When F diffusion into the Cu(100) surface (the most weakly bound atom of an adsorbed layer of 10.2 F atoms/nm² (6 per cell), with the others left on the surface, from its most stable site on the surface to that 2.15 to 4.3 Å deep) is calculated with rev-vdW-DF2 + harmonic transition-state theory (remark: not checked against measurements; a lower route may have been missed; rough, as the saddle is mainly a motion of other atoms; the saddle leads to a state with another adatom moved), the log10 k (k in s⁻¹) at 200 °C is -15.1, the log10 k (k in s⁻¹) at 300 °C is -10.4 and the log10 k (k in s⁻¹) at 400 °C is -7.0.
We ran GGA-PBEsol on Cl replacing Si at the coincidence interface between Si-terminated NiSi2(111) and Si-terminated 3C-SiC(111) (one solute atom per 1.13 nm², matched at 9:13 surface cells, rotated by 13.9°, SiC strained by 2.9% and 2.9%) (remark: not checked against measurements; an idealized interface, with no sites tried inside the SiC) and found that its E_seg at the most stable segregation site, relative to a substitutional site in bulk NiSi2 (negative if bound) is -1.50 eV.
When a C atom (in C5H16NSi, which has no bond to the surface; bonded to 3 H and Si; C-Si 1.85 Å; one of 2 alike) of reacted SiMe3(NMe2) (turned into C5H16NSi (with H from the slab, with no bond to the surface)) on α-quartz SiO2(10-10) (vicinal silanol density 7.6 nm⁻²) (coverage 0.76 per nm²) is calculated with r²SCAN+rVV10 (remark: other products may be lower), the C-H bond distance is 1.09 angstrom and the vertical distance above the highest heavy atom of the adsorbate-free surface is 2.2 angstrom.
When CH3OH(a) → CH2OH(a) + H(a) on Ru(0001) precovered with 1.3 hexafluoroacetylacetonato ligands/nm² (1.59 nm² cell, hfac: hexafluoroacetylacetonate) is calculated with RPBE//rev-vdW-DF2 (remark: the clean surface's cell may differ in width), the ΔEa,app (covered − clean), with gas-phase reference states is -0.10 eV.
We ran HSE06 on r²SCAN+rVV10 geometries on polar orthorhombic (Pca21) ZrO2 with Ga on 6.25% of the cation sites and compensating vacancies on 1.56% of the O sites ((001) film at -1% biaxial strain, one quasi-random Zr30Ga2O63 cell, uniform polarization reversal through the tetragonal structure) (remark: not checked against measurements; the reversed state isn't stable) and found that its barrier height to the tetragonal (t) phase is 9.9 meV per formula unit.
We ran HSE06 on r²SCAN geometries on a Ga atom (bonded to 4 O at 1.81 to 1.87 Å) in amorphous In-Ga oxide (In:Ga = 1:2) (defect-free, quenched sample 6) (remark: such values missed their lab check; a learned potential made the glass) and found that its C_Q(⁷¹Ga) is 17.5 MHz.
When the reaction Si(SiH3)4(g) + H* → Si(SiH3)3* + SiH4(g) (exchange with a surface group; the two bonds swap partners) at a surface Si atom on H-passivated Si(111) (1.15 nm² cell) is calculated with transition-state theory on HSE06-D3(BJ)//r²SCAN+rVV10 (remark: not checked against measurements), the log10 of the rate coefficient in s⁻¹ for crossing the barrier out of the adsorbed state at 400 °C is -6.1, the log10 of the rate coefficient in s⁻¹ for crossing the barrier out of the adsorbed state at 600 °C is -1.8, the log10 of the rate coefficient in s⁻¹ for crossing the barrier out of the adsorbed state at 800 °C is 1.0 and the log10 of the rate coefficient in s⁻¹ for crossing the barrier out of the adsorbed state at 1000 °C is 2.8.
When an extra Zn atom in amorphous Ru46W28N26 (relaxed from the largest voids, mean over sites) is calculated with RPBE on r²SCAN geometries (remark: not checked against measurements; a learned potential made the glass; the glass settled further at some sites; an estimate, as the glass settled further at some sites), the solution energy referenced to bulk Zn is 0.34 eV.
We ran LAK on r²SCAN geometries on an O atom (bonded to 2 In and 2 Zn; 3.07 Å from the defect) at interstitial H (charge +1; as a hydroxyl; nearest metals Zn at 2.4 Å, Ga at 2.6 Å, Zn at 2.6 Å, Zn at 2.7 Å and In at 2.8 Å) in amorphous In-Ga-Zn-O (In:Ga:Zn = 5:1:6) (remark: such values missed their lab check; a learned potential made the glass) and found that its oxygen-17 quadrupolar coupling C_Q is 2.94 MHz.
When I at a vacancy trap on the Si sublattice of IrSi (iridium silicide) (Pnma, #62) is calculated with r²SCAN (remark: not checked against measurements; the lowest interstitial has a host atom off its site, which may take a high barrier to reach; the small cell strains the interstitial, raising its energy), the log₁₀(N_vac/N_host) for a trapped I fraction of 0.5 at T = 100 °C is -70.9, the log₁₀(N_vac/N_host) for a trapped I fraction of 0.5 at T = 400 °C is -39.1 and the log₁₀(N_vac/N_host) for a trapped I fraction of 0.5 at T = 800 °C is -24.4.
We ran binary-encounter-Bethe (BEB) theory on G0W0 levels//ωB97X-D3(BJ) on gaseous SnMe2(iPr) (name: isopropyldimethyltin) (remark: not checked against measurements) and found that its total ionization cross section at an incident electron energy of 8 eV is 0.123 Å², its total ionization cross section at an incident electron energy of 10 eV is 0.660 Å², its total ionization cross section at an incident electron energy of 12 eV is 1.64 Å², its total ionization cross section at an incident electron energy of 15 eV is 3.91 Å², its total ionization cross section at an incident electron energy of 20 eV is 8.83 Å² and its total ionization cross section at an incident electron energy of 30 eV is 15.4 Å².
When a near-interface V_O–F defect in the o-HfO2(100)/a-SiO2 stack (0.7 Å into the orthorhombic HfO2 from interface 1) is calculated with HISS (remark: one site in one model; not checked against measurements), the F binding energy at fixed charge state q = +1 (free-atom reference, positive = bound) is 7.15 eV, the F binding energy at fixed charge state q = 0 (free-atom reference, positive = bound) is 6.20 eV and the binding energy (positive if bound) relative to a free F atom (Fermi level at the CBM of orthorhombic HfO2) is 6.57 eV.
We ran r²SCAN with a full core hole on an O atom (neighbours Zn at 1.99 Å (which has 4 O), Zn at 2.00 Å (4 O), Zn at 2.06 Å (4 O), In at 2.20 Å (4 O); 2.74 Å from the defect) at an O vacancy (charge +2; the missing O was bonded to 1 In and 3 Zn; nearest metals Zn at 2.3 Å, Zn at 2.3 Å, Zn at 2.5 Å, In at 2.5 Å and Zn at 3.1 Å) in indium zinc oxide (amorphous, 1 In per 3 Zn) (1 eV broadening, energy scale calibrated to ZnO's measured peak) (remark: not checked against measurements; a learned potential made the glass; includes a lasting rearrangement of the glass) and found that its oxygen K-edge photoabsorption cross section at peak 1 of 3 is 1.09 Mb, its oxygen K-edge photoabsorption cross section at peak 2 of 3 is 0.75 Mb and its O K-edge XANES peak cross-section (peak 3 of 3) is 0.61 Mb.
We ran r²SCAN on a Ga atom (bonded to 4 O; 1.83 Å from the defect) at an O vacancy (charge +2; the missing O was bonded to 2 Ga and 1 Zn; nearest metals Ga at 1.8 Å, Zn at 1.9 Å, Ga at 2.7 Å, In at 3.1 Å and Zn at 3.1 Å) in amorphous In-Ga-Zn-O (In:Ga:Zn = 1:3:6) (remark: such values missed their lab check; a learned potential made the glass; the sign means little, as η is near 1) and found that its C_Q(⁷¹Ga) is -23.2 MHz and its quadrupole asymmetry parameter η is 0.90.
We ran PBEsol ΔSCF on r²SCAN+rVV10 geometries on a Ru atom (bonded to 5 C, and to 2 W of the surface) of intact adsorbed tricarbonyl(1,3-cyclohexadiene)ruthenium on bare W(110) (coverage 0.88 per nm²) (remark: its lab check passed, but had no case like this; partly dissociated, with a bond stretched by over 18%; its calibration, in a metal, may not carry over; less sure for a transition metal in a compound) and found that its Ru 3d5/2 core-level binding energy relative to EF (calibrated against one experimental peak) is 280.14 eV.
We ran r²SCAN on Ta replacing Zn (Ta(Zn)) in MgZn3Se4 (magnesium zinc selenide) (P-43m, #215) (an ordered alloy) and found that its distance between Ta and its nearest neighbor Se in the +1 charge state is 2.54 angstrom and its off-center distance of the Ta dopant, charge state +1 is 0.01 angstrom.
When a single vanadium adatom on 4H-SiC(0001) bearing one H on each top Si atom is calculated with r²SCAN+rVV10, the nearest-neighbor H distance at the lowest-energy site is 1.92 angstrom, the vertical adatom height in the most favourable adsorption site, referenced to the clean surface's outermost atom is 0.26 angstrom, the q_Bader at the most stable adsorption site is 0.63 e and the abs(ms) of the adatom from Hirshfeld partitioning, lowest-energy adsorption site is 3.70 Bohr magnetons.
When Ca replacing Hf (Ca(Hf)) in m-HfO2 (charge -1, spin 1/2, about C1 symmetry, nucleus: O with 2 Hf at 1.96 to 2.04 Å and 1 Ca at 2.20 Å, 2.93 Å from the atom with the most spin) is calculated with r²SCAN on HSE06 geometries (remark: this charge is never the stable one), the ¹⁷O CQ is 1.74 MHz and the N↑ − N↓ in the atom's Voronoi cell is 0.029 electrons.
We ran RPBE on rescaled r²SCAN geometries on a freestanding 0.63-nm-diameter nanowire oriented along the [100] direction of Ta2Si (tantalum silicide) (I4/mcm, #140) (12 atoms per repeat, as Ta8Si4) and found that its maximum atomic magnetic moment is 0.14 Bohr magnetons, its lowest signed atom-resolved magnetic moment (positive along the largest moment) is -0.01 Bohr magnetons and its Σμ_i over all atoms in the 12-atom cell is 0.47 Bohr magnetons.
When Ca on La's site next to Mg on Al's site in rhombohedral LaAlO3 (R-3c) (charge 0) is calculated with r²SCAN, the Bader charge on a single O atom at 1.6 Å from the defect centre is -1.52 e, the Bader charge on a single O atom at 1.7 Å from the defect centre is -0.87 e, the Bader charge on a single O atom at 1.9 Å from the defect centre is -1.52 e, the Bader charge on a single O atom at 2.4 Å from the defect centre is -0.83 e, the Bader charge on a single O atom at 2.9 Å from the defect centre is -1.57 e and the Bader charge on a single O atom at 3.0 Å from the defect centre is -1.57 e.
We ran HISS on C at an interstitial site (C(i)) in monoclinic ZrO2 (P2_1/c, #14) (net spin 0 μB at charge +4 and 1 μB at charge +3, in a metastable form at charge +3) (remark: one charge is never the lowest (negative U); the host also self-traps holes; such values missed their lab check) and found that its Eem for hole capture at q = +3 (vertical, if radiative) is 1.39 eV and its vertical optical transition energy for hole ionization at q = +4 is 5.39 eV.
When the elementary step Al(CH3CH(CH2)CH3)3Br(ads) → Al(CH3CH(CH2)CH3)2Br(ads) + CH3CH(CH2)CH3(ads) on ZrAl3(110) (D0₂₃ structure, Al termination) is calculated with harmonic transition-state theory on r²SCAN+rVV10//rev-vdW-DF2 (remark: the same calculation in rev-vdW-DF2 missed its lab check on barriers; only an estimate, as no saddle converged), the log10(kf/s⁻¹) at 200 °C is 8.9, the log10(kf/s⁻¹) at 300 °C is 9.6, the log10(kf/s⁻¹) at 400 °C is 10.0 and the log10 of the reverse rate constant in s⁻¹ at 300 °C, per site at unit coverages is 3.7.
When the complex formed by Al replacing Zn and Li replacing Zn (Al(Zn)–Li(Zn)) in InGaZnO4 (indium gallium zinc oxide) (P2/m, #10) (with its cations ordered, net spin 1 μB at charge +1 and 0 μB at charge 0) is calculated with DD-r²SCAN (remark: such barriers missed their lab check, and real ones can be far lower), the height of the crossing point above the initial-state minimum in the configuration coordinate diagram, electron capture at q = +1 is 0.72 eV.
When the band of the antisymmetric C-H stretch of CH3 bonded to C (2 modes per cell) at the reacting site after the step N-Hf(NH2)(NEtMe)2* + NH3 → N-Hf(NH2)2(NEtMe)* + HNEtMe (earlier: Hf(NEtMe)4 binds at N-H and loses NEtMe as HNEtMe, then NH3 replaces the grafted group's NEtMe with NH2, releasing HNEtMe) on β-Si3N4(0001) (NH2: 6.0 nm⁻², NH: 6.0 nm⁻²) (1.5 nm² cell) is calculated with GGA-PBEsol (remark: not checked against measurements; the product may have lower forms), the infrared intensity per cell for polarization perpendicular to the surface is 6.7 km/mol.
We ran HSE06 on r²SCAN+rVV10 geometries on Tm:ZrO2 in the antipolar Pbca phase, 6.25 cation% Tm, with compensating V_O on 1.56% of O sites (stress-free, one quasi-random Zr30Tm2O63 cell) (remark: not checked against measurements; 4f levels left out) and found that its top of the occupied states relative to that of the polar Pca2_1 phase, anion-aligned is -0.10 eV and its conduction band edge relative to that of the polar Pca21 phase, with levels aligned at the anions is -0.03 eV.
We ran harmonic transition-state theory on optB88-vdW//rev-vdW-DF2 on the surface reaction CH3CH2OH* → CH3CHOH* + H* over Mo(110) in the presence of 2.3 adsorbed acac groups per nm² (1.75 nm² cell, acac: acetylacetonate) (remark: the same calculation in rev-vdW-DF2 missed its lab check on clean surfaces' barriers; the layer has a lower arrangement that the search missed; any barrier to entering the layer is left out) and found that its log10 of the probability of reaction per impinging gas molecule at 300 °C, provided the layer does not block it is -5.9.
When Sc on W's site in WN (Pm-3m) (rich limits set by the pure elements or spontaneous vacancies, ignoring other compounds) is calculated with r²SCAN (remark: not checked against measurements), the Sc impurity formation energy in the W-rich limit, referenced to bulk Sc is -0.82 eV and the Sc impurity formation energy in the N-rich limit, referenced to bulk Sc is -1.78 eV.
When cleavage of AlI3* into AlI2* and I* on NiAl(110) with Al/Ni termination and 3.7 preadsorbed Cp per nm² (1.64 nm² cell) is calculated with harmonic transition-state theory on r²SCAN+rVV10//rev-vdW-DF2 (remark: the same calculation in rev-vdW-DF2 missed its lab check on clean surfaces' barriers; an adsorbed state may be short-lived; it may split as it lands; the barrier may be too high, as the path starts above the reactants' lowest state; the saddle has no imaginary mode on a rigid slab; may be too fast, as any rise to the separated fragments isn't counted), the log10(kf/s⁻¹) at 200 °C is -5.0, the log10(kf/s⁻¹) at 300 °C is -1.9 and the log10(kf/s⁻¹) at 400 °C is 0.2.
When Ta at an interstitial site (Ta(i)) in Bi3SbTe6 (R-3m, #166) (an ordered alloy) is calculated with r²SCAN+rVV10, the Bader charge of the Ta atom in charge state +5 is 1.49 e and the Bader charge of the Ta atom in charge state +1 is 1.16 e.
When an O atom (bonded to 2 In, 1 Ga and 1 Zn; 2.66 Å from the defect) at interstitial H (charge +1; as a hydroxyl; nearest metals Zn at 2.4 Å, Zn at 2.5 Å, In at 2.6 Å, Ga at 2.6 Å and Ga at 2.8 Å) in amorphous In-Ga-Zn-O (In:Ga:Zn = 4:1:1) is calculated with r²SCAN (remark: such values missed their lab check; a learned potential made the glass), the oxygen-17 quadrupolar coupling C_Q is 2.57 MHz and the quadrupole asymmetry parameter η is 0.60.
We ran r²SCAN on the complex formed by N replacing O and Y replacing Hf (N(O)–Y(Hf)) in HfZrO4 (hafnium zirconium oxide) (Pc, #7) (polar orthorhombic phase, Hf and Zr in alternate (001) planes, charge 0, on the O site with 2 Zr at 2.04 to 2.16 Å and 1 Hf at 2.13 Å) (remark: such values missed their lab check) and found that its O 1s XPS binding energy shift from the pristine host (initial-state approximation, one atom 3.1 Å away from the defect center) is -0.27 eV, its O 1s XPS binding energy shift from the pristine host (initial-state approximation, one atom 3.3 Å away from the defect center) is -0.08 eV, its O 1s XPS binding energy shift from the pristine host (initial-state approximation, one atom 3.5 Å away from the defect center) is -0.13 eV, its O 1s XPS binding energy shift from the pristine host (initial-state approximation, one atom 3.8 Å away from the defect center) is -0.15 eV, its O 1s XPS binding energy shift from the pristine host (initial-state approximation, one atom 4.2 Å away from the defect center) is 0.08 eV and its O 1s XPS binding energy shift from the pristine host (initial-state approximation, one atom 5.6 Å away from the defect center) is 0.27 eV.
We ran HSE on V_O near the interface of orthorhombic Hf0.5Zr0.5O2 with its (100) face on amorphous SiO2 (5.9 Å into the orthorhombic Hf0.5Zr0.5O2 from interface 1, total charge +2, reaction: H in the O vacancy + H on a nearby anion → the vacancy + H2) (remark: one path at one site in one model; the reactants have a lower arrangement; not checked against measurements) and found that its forward reaction barrier is 0.96 eV and its energy change of the reaction (products minus reactants) is 0.85 eV.